Simulation summary

r2SCAN+rVV10 run on SnZr₃STe₇ [P3m1], ε_biax = -3.6% in the (0001) plane finished: lowest q = 0 optical phonon frequency ν_opt (minus sign if imaginary) = 13.51 cm-1
r2SCAN-L run on Rh₂CuSn [P4/mmm] finished: formation energy = -0.24 eV atom⁻¹